First-principles data

crystal, space group, system, method, remark, result, measured
HfThCl8, I-4m2, -, DFT (PBEsol), -, mean high-frequency relative permittivity 4.237; polarization-averaged long-wavelength refractive index 2.058; birefringence Δn (n_e − n_o) -0.138, -
AlSbO4 (aluminium antimonate), Cmmm, -, DFT (PBEsol), without LO-TO splitting, highest-frequency Γ mode without LO–TO splitting 791 cm-1, -
Cu2MoBr6, R-3, +2.4% biaxial strain in the (0001) plane, r2SCAN+D3(BJ), -, average DOS within approximately ±0.2 eV of the Fermi level 0.614 states/eV per atom; spin polarisation of the electronic states near the Fermi level 98.84 %; largest on-site spin moment 2.001 Bohr magnetons; strain energy 5.616 meV per atom; half-trace of the in-plane stress tensor (compression negative) 1.325 GPa, -
Na2Ga2OSe3, C2, -1% uniaxial strain along [010], r2SCAN meta-GGA, -, strain energy 0.297 meV per atom; σ_uniaxial (tensile > 0) -0.424 GPa, -
NbMo4Si, Amm2, -, r2SCAN meta-GGA, -, softest optical mode frequency at q = 0 (negative if unstable) 106.9 cm-1, -
Sr2RuInO6, Fm-3m, -, HSE12s, not the ground state, total magnetic moment per atom 0.30 μB per atom, -
YIrH6, R-3m, -, WC, doubtful, conduction-band effective mass 0.62 m_0, -
IrCo7, Fm-3m, -, HSE06 hybrid DFT, -, softest optical mode frequency at q = 0 (negative if unstable) 102.9 cm-1, -
TiCu3S4, I-42m, -, DFT (PBEsol), doubtful, phonon resistivity ρ_ph perpendicular to c at T = 300 K 513.8 μΩ cm; ρ_ph(300 K) along c 534.9 μΩ cm; λ_e-ph 2.906; 300 K electron mean free path 0.749 nm, -
I2Br, C2, +3% uniaxial strain along [010], MACE-MPA-0+D3(BJ) (machine-learned potential), -, strain energy 0.352 meV per atom; σ_uniaxial (tensile > 0) 0.075 GPa, -
Cu2CoSiSe4, Fmm2, -, SevenNet-0 (machine-learned potential), -, Voigt–Reuss–Hill shear modulus 18.11 GPa; VRH Young's modulus 49.60 GPa; maximum zone-centre vibrational frequency of the computational cell 343.4 cm-1; Poisson's ratio (Hill) 0.370; longitudinal wave velocity of the polycrystalline aggregate 4.102 km s⁻¹; S-wave velocity of the polycrystalline material 1.866 km s⁻¹, -
Ga4GeSb2Se, I-42m, -, r2SCAN meta-GGA, -, formation energy from the elements -0.27 eV per atom, -
B20 PtAl, P213, -, rev-vdW-DF2, -, average volume per atom 14.7 A^3/atom, -
HfTaNbAu, F-43m, -, SevenNet-l3i5 (machine-learned potential), -, formation energy from the elements -0.04 eV per atom, -
BiTe2, P-1, -, rVV10, -, calculated band gap 0.00 eV, -
ScSbTi4O11, Cm, -, r2SCAN+D3(BJ)-ATM, doubtful, conduction-band effective mass 1.48 m_0, -
Cs2RbRhCl6, Fm-3m, +3% shear strain between [110] and [001], r2SCAN meta-GGA, -, mean nearest-neighbour distance 2.708 Å; d_min(Rb–first shell) 3.068 Å; longest Rb–X distance (X = first-shell neighbor) 3.068 Å, -
KAgF2, P6_3/mmc, -, r2SCAN meta-GGA, -, average volume per atom 16.4 A^3/atom, -
NO2, P-1, at 2 GPa, optPBE-vdW, -, calculated band gap 2.19 eV, -
Gd6As2PSb3, C2/m, -, PBEsol+SOC, -, average DOS within approximately ±0.4 eV of the Fermi level 0.448 states/eV per atom; largest on-site spin moment 6.748 Bohr magnetons; largest single-atom μ_orb (magnitude) 0.044 Bohr magnetons, -
V3Mo5, P4/mmm, -1.5% biaxial strain in the (001) plane, SevenNet-0 (machine-learned potential), -, average volume per atom 14.8 A^3/atom, -
Nb2N (niobium subnitride), P6_3/mmc, on the lattice of Mo2N, HSE06 hybrid DFT, -, calculated band gap 0.00 eV, "unstrained Nb2N (hexagonal, P63/mmc): band gap 0 eV (a metal, no gap)"
LaAuGa2Al4, P4/mmm, -, PET-MAD-S 1.6 (machine-learned potential), -, softest optical mode frequency at q = 0 (negative if unstable) 72.19 cm-1, -
Cu2ZnGeTe4, I-42m, -0.75% uniaxial strain along [100], PET-MAD-S 1.6 (machine-learned potential), -, softest optical mode frequency at q = 0 (negative if unstable) 59.65 cm-1, -